First-principles data

Formula & Symmetry & Case & Functional & Remark & Result \\
\hline
isolated Co atom on suspended pristine single-layer h-BN & - & in its adsorbed configuration & r²SCAN+rVV10 & - & Bader charge of Co 0.12 e; Hirshfeld moment of Co 2.78 μB; net spin moment 3 μB; shortest Co-B distance 2.34 Å; shortest Co-N distance 2.35 Å \\
BuOH adsorbed on β-Si3N4(0001) with 6.0 F and 6.0 NH per nm² & - & associative (non-dissociative) adsorption at 0.67 nm⁻² & r²SCAN+rVV10 & not checked against measurements & adsorption energy (negative if bound) -0.66 eV \\
a regular O atom near the interface of amorphous HfO2 on amorphous InGa3Zn2O8 & - & 6.3 Å into the amorphous InGa3Zn2O8 from interface 1, total charge +1, reaction: O-H → H on another O, sought towards the channel's middle & HISS & one path at one site in one model; not checked against measurements & forward barrier 0.10 eV; reverse barrier 0.08 eV; reaction energy (final less initial state) 0.02 eV \\
reactant complex of the gas-phase abstraction Ir(EtCp)(cod) + H → Ir(cyclo[C(CHCH3)CHCHCHCH])(cod) + H2 & - & doublet; cod: 1,5-cyclooctadiene & PW6B95-D3(BJ)//ωB97X-D3(BJ) & not checked against measurements & enthalpy at 298 K relative to the separated reactants -1.0 kJ/mol \\
the gas-phase reaction SiMe3(NC4H8) + H2O → SiMe2(NC4H8)(OH) + CH4 & - & NC4H8: pyrrolidino & ωB97M-V//PBE0-D3(BJ) & - & reaction enthalpy at 298 K -110.4 kJ/mol; Gibbs energy of reaction at 298 K and 1 bar -108 kJ/mol; Gibbs energy of reaction at 500 K and 1 bar -106 kJ/mol; Gibbs energy of reaction at 700 K and 1 bar -104 kJ/mol \\
monolayer In$_2$Se$_3$ with the α-In$_2$Se$_3$-type structure & - & in a form with sixfold metals and the middle anion moved towards a lower metal, on the polar form's lattice & r²SCAN+rVV10 & not checked against measurements & energy relative to the polar form 11.65 meV per 5-atom cell \\
TaN & P-62m & H trapped at a vacancy of N, H next to 5 Ta and 2 N, including the vacancy's formation, H taken from H2 gas, removed N referred to the pure element & r²SCAN+rVV10 on rescaled r²SCAN geometries & not checked against measurements & solution energy (without zero-point energy) 4.00 eV; solution energy (with zero-point energy from r2SCAN) 4.05 eV \\
S_Si at the (101) twin boundary in C54 TiSi$_2$ & - & one impurity atom per 0.80 nm², a being the shortest cell edge and c the longest & PBEsol & not checked against measurements & segregation energy from a substitutional site in bulk TiSi2 (negative if bound) (most stable site) 0.15 eV \\
a-InGaZnO$_4$ (low density, 5.24 g/cc) & - & Zn atom (neighbours O at 1.84, 1.90 and 1.96 Å; nearest metal In at 2.83 Å; 2.94 Å from the defect) at an O vacancy (charge +2; the missing O was bonded to 1 In, 1 Ga and 1 Zn; nearest metals In at 2.6 Å, Zn at 2.9 Å and Zn at 3.4 Å) & HSE06 ΔSCF on r²SCAN geometries & not checked against measurements; a learned potential made the glass; includes a lasting rearrangement of the glass; without the cell's charged background, about 0.2 eV higher per unit of positive charge & core-level Zn 2p binding-energy shift (relative to its element's mean in the defect-free film) 0.87 eV \\
thermal ALD of Ru on Ru(0001) using Ru(CH$_2$CHCH$_2$)$_2$(COD) followed by H$_2$ & - & doses: 10 Pa for 2 s then 100 Pa for 10 s, with 5 s purges, cod: 1,5-cyclooctadiene & a mean-field microkinetic model on rev-vdW-DF2 (worse than guessing on published processes) & this model missed its lab check; the model has no sink for the precursor's carbon, so any that stays limits growth; no growth of Ru, with solid C favoured; that may be false, as this functional puts deposition too far uphill & net Ru growth per cycle (100 °C) 0.00 atoms/nm²; net Ru growth per cycle (200 °C) 0.00 atoms/nm²; net Ru growth per cycle (300 °C) 0.00 atoms/nm²; net Ru growth per cycle (400 °C) 0.089 atoms/nm² \\
hydroxylated m-ZrO$_2$($\bar{1}$11) surface (4.5 bridging OH/nm²) & - & reaction [C4H8O]H* + Hf(NMe2)4 → [C4H8O]Hf(NMe2)3* + HNMe2 (Hf(NMe2)4 = tetrakis(dimethylamido)hafnium) at a full inhibitor layer of butanal (bound by butanal + H* → C4H9O*; 3.0 per nm²), less one molecule per cell,, lateral cell area 1.33 nm², under 10 Pa of gas & transition-state theory on r²SCAN+rVV10 & not checked against measurements; an unconfirmed saddle; with estimated vibrations & log10 of the prefactor of the reaction from the adsorbed state in s⁻¹ (250 °C) 13.1; log10 of the rate constant of the reaction from the adsorbed state in s⁻¹ (250 °C) 1.8 \\
Ti in the core of the Σ5 (001) CSL twist boundary in bcc Mo & - & dopant on Mo site, 2.01 dopant atoms/nm² & r2SCAN & the solute's site lies off the boundary plane & shortest Ti-Mo distance 2.70 Å; Bader charge of the Ti solute 1.23 e; expansion normal to the boundary, relative to the clean one 0.03 Å \\
gas-phase dissociative ionization e⁻ + ScH(vinyl)2 → Sc(vinyl)2⁺ + H + 2 e⁻ & - & - & B2GP-PLYP-D3(BJ)//ωB97X-D3(BJ) & not checked against measurements & thermochemical threshold energy at 0 K 8.68 eV \\
a 6-atom Mo cluster on bare WC(0001), ending in W & - & lowest flat-lying form & r²SCAN+rVV10 & - & shortest Mo-Mo distance within the cluster 2.34 Å; shortest distance to a surface W atom 2.49 Å; net Bader charge on the cluster -0.62 e; net Hirshfeld spin moment on the cluster 0.0 μB; adhesion energy against the free cluster frozen in this shape (positive if bound) 18.95 eV \\
the gas-phase silylation MoOF4 + SiH4 → MoO(SiH3)F3 + HF & - & - & transition-state theory with Eckart tunneling on PBE0-D3(BJ)//ωB97X-D3(BJ) (ωB97X-V for some structures) & not checked against measurements & log10 of the rate constant in cm³ molecule⁻¹ s⁻¹ (100 °C, high-pressure limit) -36.3; log10 of the rate constant in cm³ molecule⁻¹ s⁻¹ (200 °C, high-pressure limit) -31.4; log10 of the rate constant in cm³ molecule⁻¹ s⁻¹ (300 °C, high-pressure limit) -28.0; log10 of the rate constant in cm³ molecule⁻¹ s⁻¹ (400 °C, high-pressure limit) -25.6 \\
m-HfO$_2$ & - & interstitial O, C1-symmetric defect with net charge +2 & r2SCAN & - & mean distance from O to 2 O neighbours (for the defect's O) 1.482 Å; net spin moment 0 μB \\
an isolated pair of neutral P and Y atoms & - & lowest electronic state found, positive if the Y end is positive & scalar-relativistic r²SCAN & - & dipole moment (0.2 Å apart) -0.24 D; dipole moment (0.25 Å apart) -0.99 D; dipole moment (0.3 Å apart) -1.00 D; dipole moment (0.35 Å apart) -0.36 D; dipole moment (0.4 Å apart) 0.39 D; dipole moment (0.45 Å apart) 0.78 D \\
Cu & #225 & close-packed A-step edge (square microfacet) on the (111) face, obtained from the unreconstructed stepped (112) surface with single-layer steps and 5.8 Å terraces & LDA on rescaled PBEsol geometries & such dipoles came out smaller than the few measured ones & step dipole moment per period (positive if it lowers the work function) 0.114 D \\
a free-standing (001) film of 2 cation layers cut from tetragonal (P42/nmc) Hf0.5Zr0.5O2 & - & indexed on a 3.6 × 3.6 × 5.2 Å cell, Hf and Zr in alternate planes, bare, held to its symmetry & one-shot HSE06 on r²SCAN+rVV10 orbitals and geometries & not checked against measurements; keeps its phase only while its symmetry is held; the k-mesh can miss a band edge & electron affinity (from the bulk band edge, mean of both faces) 2.17 eV \\
gas-phase TS connecting the reactants SiCl(CH$_3$)$_3$ and Si(NH$_2$)(OSiH$_3$)$_3$ with the products Si(CH$_3$)$_3$(NH$_2$) and SiCl(OSiH$_3$)$_3$ & - & singlet path, step 2 of 2; second reactant: a molecular model of an amino group on oxide; surface modeled: silicon oxynitride & ωB97X-D3(BJ) & - & Si-Cl distance (bond that the reaction breaks) 3.73 Å; Si-Cl Mayer bond order (bond that the reaction breaks) 0.03; Si-N distance (bond that the reaction breaks) 1.84 Å; Si-N Mayer bond order (bond that the reaction breaks) 0.85; Si-N distance (bond that the reaction forms) 1.85 Å; Si-N Mayer bond order (bond that the reaction forms) 0.84 \\
methyl-terminated amorphous SiO$_2$ (model SiOCH, 2.8 Si-CH$_3$ nm⁻² and 1.4 OH nm⁻²) with MoCl$_5$ chemisorbed via O-H* + MoCl$_5$ → O-MoCl$_4$* + HCl & - & reaction MoCl4* + H2 → MoHCl3* + HCl, cell footprint 1.45 nm² & r²SCAN+rVV10 & not checked against measurements; from a constrained structure, not a true saddle; one patch of a glass that a learned potential made; the reference surface relaxed to a lower form; the slab may have a lower form & activation barrier (from the adsorbed state) 0.77 eV; transition-state energy (relative to the separated reactants) 0.74 eV \\
(001) slab in vacuum with 6 cation layers cleaved from bulk α-PbO$_2$-type SnO$_2$ (space group Pbcn) & - & Miller indices referred to a 4.7 × 5.7 × 5.2 Å cell, clean surface & one-shot HSE06 on r²SCAN+rVV10 orbitals and geometries & this method missed its lab check; the k-mesh can miss a band edge & ionisation energy (from the bulk band edge, mean of both faces) 9.25 eV \\
substitutional nitrogen impurity (N_O) in amorphous In-Ga-Zn-O of composition In:Ga:Zn = 5:1:6 & - & where the host O had one 1.84 Å bond to Ga and two bonds to In of 2.06 and 2.16 Å & r2SCAN & a learned potential made the glass; not checked against measurements, and a related check on crystals missed; one site in one model & reaction energy of filling the O vacancy (negative if favourable) (from ½N2, charge 0 when empty and -1 when filled, Fermi level at the conduction band minimum) 1.43 eV; reaction energy of filling the O vacancy (negative if favourable) (from ½N2, charge +2 when empty and -1 when filled, Fermi level at the conduction band minimum) 1.22 eV \\
Zr & #194 & intrinsic I$_2$ fault on the (0001) plane & PBEsol on r²SCAN geometries & not checked against measurements & fault energy 207 mJ/m² \\
OH/anatase-TiO$_2$(101), clean surface & - & associative (non-dissociative) adsorption at 0.86 nm⁻² & ωB97M-V//r²SCAN+rVV10 & not checked against measurements & adsorption energy (negative if bound) -0.65 eV \\
isolated neutral Sc–Te atom pair & - & most stable electronic state found within the spin-unrestricted approach & scalar-relativistic r²SCAN & spin-contaminated, so the true ground state's may differ & net number of unpaired spins (0.3 Å apart) 1; net number of unpaired spins (1.4 Å apart) 1 \\
paired Al_Hf and V_O at the 180° DW on (100) in o-HfO$_2$ (Pca2_1) & - & defect complex of charge +1 at (0, 0, 0) and (0.25, -0.25, 0.25) in the paraelectric parent cell, 3-coordinated O site, one per 51 Å² of wall, tetragonal pattern unreversed, polar layers unshifted, oxygen staying within its cation tetrahedron as the wall advances & r²SCAN on r²SCAN+rVV10 geometries & not checked against measurements; depends on the cell's width & barrier for the same area of wall without the defect 0.321 eV \\
the gas-phase reaction WF6(NMe3) → WF6 + NMe3 & - & - & PBE0-D3(BJ) & this method missed its lab check & bond dissociation enthalpy at 298 K 37.2 kJ/mol; reaction entropy at 298 K and 1 bar 174 J/(mol K) \\
the reaction Co(CH3N(CH3)CH2CHN(CH3)CH3)* → Co* + CH3N(CH3)CH2CHN(CH3)CH3* on Al/Co-terminated CoAl(110) & - & - & optB88-vdW//rev-vdW-DF2 & this method puts whole depositions too far uphill; the program warned about an electronic state & reaction energy (each species adsorbed separately) 0.23 eV \\
Si-I & - & substitutional Ga impurity paired with a substitutional Sn impurity, charge 0, spin 1/2, about C3v symmetry, nucleus: Si with 4 Si at 2.35 to 2.36 Å, 5.97 Å from the atom with the most spin, mean of 3 alike & HSE06 & probably depends on the cell's size; the isotropic part lacks core polarization & isotropic ²⁹Si hyperfine coupling a -8.16 MHz; axial ²⁹Si hyperfine coupling b (A∥ = a + 2b) -4.57 MHz \\
pristine Co(0001) & - & O atom (in Cl2MoO; bonded to Mo, and to 2 Co of the surface) of reacted MoOCl4 (split into Cl2MoO (on Co) and 2 × Cl (on Co)), at a coverage of 1.19/nm² & r²SCAN ΔSCF on r²SCAN+rVV10 geometries & not checked against measurements; other products may be lower & core-level O 1s binding-energy shift (relative to O bonded to Mo in gaseous MoOCl4, after adding the adsorbate-free surface's work function) -3.51 eV; initial-state part of the O 1s shift (relative to O bonded to Mo in gaseous MoOCl4, after adding the adsorbate-free surface's work function) -0.83 eV; final-state (screening) part of the O 1s shift (relative to O bonded to Mo in gaseous MoOCl4, after adding the adsorbate-free surface's work function) -2.68 eV \\
LaPtGa & Pnma & r2SCAN structure, axes b < a < c & HSE06 + Boltzmann transport with a constant mean free path & not checked against measurements & transverse orbital magnetoresistance Δρ/ρ (averaged over three axes, with field times mean free path at 100 T nm) 3.1 %; transverse orbital magnetoresistance Δρ/ρ (averaged over three axes, with field times mean free path at 1000 T nm) 72 %; longitudinal orbital magnetoresistance Δρ/ρ (averaged over three axes, with field times mean free path at 100 T nm) 2.0 %; longitudinal orbital magnetoresistance Δρ/ρ (averaged over three axes, with field times mean free path at 1000 T nm) 33 % \\